Calculated properties

Compound	Case	Theory	Remark	Result
the reaction WF3* → WF2* + F* on W(110)	-	harmonic transition-state theory on r2SCAN+rVV10//rev-vdW-DF2	the same calculation in rev-vdW-DF2 missed its lab check on barriers	log10 of the forward rate constant in s⁻¹ (200 °C) 5.6; log10 of the forward rate constant in s⁻¹ (300 °C) 6.9; log10 of the forward rate constant in s⁻¹ (400 °C) 7.9; log10 of the backward rate constant in s⁻¹ (300 °C, per site at unit coverages) 6.4
reaction Ru(dmbd)* + O* → Ru* + CH3C(CH2)C(CH3)CH2O* on Ru(10-15)	dmbd: 2,3-dimethylbutadiene	harmonic transition-state theory on rev-vdW-DF2	this method missed its lab check on barriers; the saddle is only one stage's, and another may be higher; DFT didn't follow the whole path	log10 of the forward rate constant in s⁻¹ (200 °C, per site at unit coverages) -11.6; log10 of the forward rate constant in s⁻¹ (300 °C, per site at unit coverages) -7.2; log10 of the forward rate constant in s⁻¹ (400 °C, per site at unit coverages) -4.2; log10 of the backward rate constant in s⁻¹ (300 °C, per site at unit coverages) 2.9
surface dissociation step AlH(CH3)Cl* + * → AlH(CH3)* + Cl* on Al/Co-terminated CoAl(110)	-	harmonic transition-state theory on r2SCAN+rVV10//rev-vdW-DF2	the same calculation in rev-vdW-DF2 missed its lab check on barriers; the slab's lower magnetic state isn't used	log10 of the forward rate constant in s⁻¹ (200 °C) 12.6; log10 of the forward rate constant in s⁻¹ (300 °C) 12.6; log10 of the forward rate constant in s⁻¹ (400 °C) 12.6; log10 of the backward rate constant in s⁻¹ (300 °C, per site at unit coverages) 8.1; log10 of the reaction probability per collision from the gas (300 °C) 0.0
*SiI3N(CH3)2 → *SiI2N(CH3)2 + *I on TaSi2(10-12) (Si-terminated)	-	harmonic transition-state theory on RPBE//rev-vdW-DF2	the reactant is unbound in this method, so this means little	log10 of the forward rate constant in s⁻¹ (200 °C) 8.6; log10 of the forward rate constant in s⁻¹ (300 °C) 9.2; log10 of the forward rate constant in s⁻¹ (400 °C) 9.7
the reaction RhCl(CO)2* + AlH2* → Rh(CO)2* + AlH2Cl* on Al/Rh-terminated RhAl(110)	-	harmonic transition-state theory on r2SCAN+rVV10//rev-vdW-DF2	the same calculation in rev-vdW-DF2 missed its lab check on barriers; the saddle is only one stage's, and another may be higher; DFT didn't follow the whole path; the saddle is mainly another motion than the bond's breaking	log10 of the forward rate constant in s⁻¹ (200 °C, per site at unit coverages) 6.9; log10 of the forward rate constant in s⁻¹ (300 °C, per site at unit coverages) 8.0; log10 of the forward rate constant in s⁻¹ (400 °C, per site at unit coverages) 8.7; log10 of the backward rate constant in s⁻¹ (300 °C, per site at unit coverages) -5.4
H2* + F* → HF* + H* on Al3Ti (110), Al-terminated surface	-	harmonic transition-state theory on optB88-vdW//rev-vdW-DF2	the same calculation in rev-vdW-DF2 missed its lab check on barriers; the saddle has no imaginary mode on a rigid slab; DFT didn't follow the whole path	log10 of the forward rate constant in s⁻¹ (200 °C, per site at unit coverages) -5.2; log10 of the forward rate constant in s⁻¹ (300 °C, per site at unit coverages) -2.7; log10 of the forward rate constant in s⁻¹ (400 °C, per site at unit coverages) -1.0; log10 of the backward rate constant in s⁻¹ (300 °C, per site at unit coverages) 10.3
surface dissociation step AlH(CH3)* + * → Al(CH3)* + H* on Al/Ni-terminated NiAl(110)	-	harmonic transition-state theory on RPBE//rev-vdW-DF2	-	log10 of the forward rate constant in s⁻¹ (200 °C) 12.5; log10 of the forward rate constant in s⁻¹ (300 °C) 12.6; log10 of the forward rate constant in s⁻¹ (400 °C) 12.7; log10 of the backward rate constant in s⁻¹ (300 °C, per site at unit coverages) 11.5
MoH(CO)3* dissociation into MoH(CO)2* and CO* on Mo(110)	-	harmonic transition-state theory on rev-vdW-DF2	this method missed its lab check on barriers	log10 of the forward rate constant in s⁻¹ (200 °C) 10.5; log10 of the forward rate constant in s⁻¹ (300 °C) 10.9; log10 of the forward rate constant in s⁻¹ (400 °C) 11.1; log10 of the backward rate constant in s⁻¹ (300 °C, per site at unit coverages) 9.0
CH3CH(CH3)NC(CH3)NC(CH2)CH2* + O* → CH3C(CH3)NC(CH3)NC(CH2)CH2* + OH* step on the (111) surface of Cu	-	harmonic transition-state theory on optB88-vdW//rev-vdW-DF2	the same calculation in rev-vdW-DF2 missed its lab check on barriers	log10 of the forward rate constant in s⁻¹ (200 °C, per site at unit coverages) 3.9; log10 of the forward rate constant in s⁻¹ (300 °C, per site at unit coverages) 5.5; log10 of the forward rate constant in s⁻¹ (400 °C, per site at unit coverages) 6.6; log10 of the backward rate constant in s⁻¹ (300 °C, per site at unit coverages) 4.2
reaction of adsorbed cyclo[CCCH2CHCHCCHCH] with adsorbed O to adsorbed cyclo[CCCHCHCCHCHCH] and OH on Rh(111)	-	harmonic transition-state theory on r2SCAN+rVV10//rev-vdW-DF2	the same calculation in rev-vdW-DF2 missed its lab check on barriers; the slab's lower magnetic state isn't used	log10 of the forward rate constant in s⁻¹ (200 °C, per site at unit coverages) 0.9; log10 of the forward rate constant in s⁻¹ (300 °C, per site at unit coverages) 3.1; log10 of the forward rate constant in s⁻¹ (400 °C, per site at unit coverages) 4.7; log10 of the backward rate constant in s⁻¹ (300 °C, per site at unit coverages) 1.2
reaction Si2* → 2 Si* on Si-terminated NiSi2(111)	-	harmonic transition-state theory on r2SCAN+rVV10//rev-vdW-DF2	the same calculation in rev-vdW-DF2 missed its lab check on barriers; an adsorbate's atoms are at most weakly bonded to each other	log10 of the forward rate constant in s⁻¹ (200 °C) 11.8; log10 of the forward rate constant in s⁻¹ (300 °C) 11.9; log10 of the forward rate constant in s⁻¹ (400 °C) 12.0
the reaction CHC* → CH* + C* on Ru/Si-terminated CsCl-type RuSi(110)	-	harmonic transition-state theory on r2SCAN+rVV10//rev-vdW-DF2	the same calculation in rev-vdW-DF2 missed its lab check on barriers; a much lower path may exist	log10 of the forward rate constant in s⁻¹ (200 °C) -3.4; log10 of the forward rate constant in s⁻¹ (300 °C) -0.6; log10 of the forward rate constant in s⁻¹ (400 °C) 1.4; log10 of the backward rate constant in s⁻¹ (300 °C, per site at unit coverages) 3.7
elementary step Ta(NH3)Br4* → Ta(NH2)Br4* + H* on the N-terminated (10-11) surface of ε-phase TaN	-	harmonic transition-state theory on rev-vdW-DF2	this method missed its lab check on barriers; a reactant or product has no intact minimum	log10 of the forward rate constant in s⁻¹ (200 °C) 2.3; log10 of the forward rate constant in s⁻¹ (300 °C) 4.1; log10 of the forward rate constant in s⁻¹ (400 °C) 5.4
O-transfer step from adsorbed CCHCO to the Ir(211) surface, CCHCO* → CCHC* + O*	-	harmonic transition-state theory on rev-vdW-DF2	this method missed its lab check on barriers	log10 of the forward rate constant in s⁻¹ (200 °C) -4.8; log10 of the forward rate constant in s⁻¹ (300 °C) -1.8; log10 of the forward rate constant in s⁻¹ (400 °C) 0.2; log10 of the backward rate constant in s⁻¹ (300 °C, per site at unit coverages) -2.3
surface reaction SiBr3Cl(ads) → SiBr3(ads) + Cl(ads) on C49-TiSi2(021) with Si termination (lattice parameters a < c < b)	-	harmonic transition-state theory on optB88-vdW//rev-vdW-DF2	the same calculation in rev-vdW-DF2 missed its lab check on barriers	log10 of the forward rate constant in s⁻¹ (200 °C) 6.7; log10 of the forward rate constant in s⁻¹ (300 °C) 7.8; log10 of the forward rate constant in s⁻¹ (400 °C) 8.5; log10 of the backward rate constant in s⁻¹ (300 °C, per site at unit coverages) -2.8; log10 of the reaction probability per collision from the gas (300 °C) -4.8
*RuHF4 → *RuF4 + *H on RuAl(100) (Al-terminated)	-	harmonic transition-state theory on r2SCAN+rVV10//rev-vdW-DF2	the same calculation in rev-vdW-DF2 missed its lab check on barriers	log10 of the forward rate constant in s⁻¹ (200 °C) 8.2; log10 of the forward rate constant in s⁻¹ (300 °C) 9.0; log10 of the forward rate constant in s⁻¹ (400 °C) 9.6; log10 of the backward rate constant in s⁻¹ (300 °C, per site at unit coverages) 7.3
CH3CO* dissociation to CH2CO* + H* on Si-terminated IrSi(011) (cell axes ordered b < a < c)	-	harmonic transition-state theory on optB88-vdW//rev-vdW-DF2	the same calculation in rev-vdW-DF2 missed its lab check on barriers	log10 of the forward rate constant in s⁻¹ (200 °C) 1.0; log10 of the forward rate constant in s⁻¹ (300 °C) 3.0; log10 of the forward rate constant in s⁻¹ (400 °C) 4.4; log10 of the backward rate constant in s⁻¹ (300 °C, per site at unit coverages) 6.6
the reaction TaI5* + AlH3* → AlH3I* + TaI4* on Al-terminated Al3Ta(110)	-	harmonic transition-state theory on optB88-vdW//rev-vdW-DF2	the same calculation in rev-vdW-DF2 missed its lab check on barriers; further bonds break past the saddle	log10 of the forward rate constant in s⁻¹ (200 °C, per site at unit coverages) 7.3; log10 of the forward rate constant in s⁻¹ (300 °C, per site at unit coverages) 8.2; log10 of the forward rate constant in s⁻¹ (400 °C, per site at unit coverages) 8.8; log10 of the backward rate constant in s⁻¹ (300 °C, per site at unit coverages) -2.4
the reaction SiH3Cl* → SiH3* + Cl* on Si-terminated Mo5Si3(110)	-	harmonic transition-state theory on RPBE//rev-vdW-DF2	a lower path, on which other bonds change too, may exist; it probably has a faster way to split	log10 of the forward rate constant in s⁻¹ (200 °C) -0.2; log10 of the forward rate constant in s⁻¹ (300 °C) 2.0; log10 of the forward rate constant in s⁻¹ (400 °C) 3.6; log10 of the backward rate constant in s⁻¹ (300 °C, per site at unit coverages) -3.9; log10 of the reaction probability per collision from the gas (300 °C) -9.8
reaction CNH* → NH* + C* on Si-terminated hexagonal MoSi2(10-11)	-	harmonic transition-state theory on optB88-vdW//rev-vdW-DF2	the same calculation in rev-vdW-DF2 missed its lab check on barriers	log10 of the forward rate constant in s⁻¹ (200 °C) -0.6; log10 of the forward rate constant in s⁻¹ (300 °C) 1.9; log10 of the forward rate constant in s⁻¹ (400 °C) 3.6; log10 of the backward rate constant in s⁻¹ (300 °C, per site at unit coverages) -4.1
the reaction cyclo[CCHCH2CHCHCHCHCH]* → CHCHCHCHCHCH2CHC* on Al-terminated θ-CuAl2(001)	-	harmonic transition-state theory on rev-vdW-DF2	this method missed its lab check on barriers	log10 of the forward rate constant in s⁻¹ (200 °C) 0.9; log10 of the forward rate constant in s⁻¹ (300 °C) 3.1; log10 of the forward rate constant in s⁻¹ (400 °C) 4.6; log10 of the backward rate constant in s⁻¹ (300 °C) -0.9
H-transfer step from adsorbed CHNH to the Ni(111) surface, CHNH* → HCN* + H*	-	harmonic transition-state theory on optB88-vdW//rev-vdW-DF2	the same calculation in rev-vdW-DF2 missed its lab check on barriers	log10 of the forward rate constant in s⁻¹ (200 °C) 2.0; log10 of the forward rate constant in s⁻¹ (300 °C) 4.0; log10 of the forward rate constant in s⁻¹ (400 °C) 5.5; log10 of the backward rate constant in s⁻¹ (300 °C, per site at unit coverages) 1.2
Mo(HCl)N* dissociation to MoN* + HCl* on β-Mo2N(001) (Mo/N termination)	-	harmonic transition-state theory on rev-vdW-DF2	this method missed its lab check on barriers	log10 of the forward rate constant in s⁻¹ (200 °C) 8.9; log10 of the forward rate constant in s⁻¹ (300 °C) 9.5; log10 of the forward rate constant in s⁻¹ (400 °C) 10.0; log10 of the backward rate constant in s⁻¹ (300 °C, per site at unit coverages) 11.3
the reaction Al(CH3CH(CH3)O)(N(CH3)2)2* → Al(N(CH3)2)2* + CH3CH(CH3)O* on Al-terminated γ-TiAl(110)	-	harmonic transition-state theory on rev-vdW-DF2	this method missed its lab check on barriers	log10 of the forward rate constant in s⁻¹ (200 °C) 6.0; log10 of the forward rate constant in s⁻¹ (300 °C) 7.4; log10 of the forward rate constant in s⁻¹ (400 °C) 8.3; log10 of the backward rate constant in s⁻¹ (300 °C, per site at unit coverages) 6.2; log10 of the reaction probability per collision from the gas (300 °C) 0.0
the reaction C2H5* → C2H4* + H* on Ni/Si-terminated NiSi(111)	-	harmonic transition-state theory on RPBE//rev-vdW-DF2	-	log10 of the forward rate constant in s⁻¹ (200 °C) -4.1; log10 of the forward rate constant in s⁻¹ (300 °C) -1.3; log10 of the forward rate constant in s⁻¹ (400 °C) 0.7; log10 of the backward rate constant in s⁻¹ (300 °C, per site at unit coverages) -1.6
surface dissociation step CH3CH2CHC* + * → CH3CHCHC* + H* on Co/Si-terminated CoSi(100)	-	harmonic transition-state theory on optB88-vdW//rev-vdW-DF2	the same calculation in rev-vdW-DF2 missed its lab check on barriers	log10 of the forward rate constant in s⁻¹ (200 °C) 7.1; log10 of the forward rate constant in s⁻¹ (300 °C) 8.1; log10 of the forward rate constant in s⁻¹ (400 °C) 8.7; log10 of the backward rate constant in s⁻¹ (300 °C, per site at unit coverages) 8.7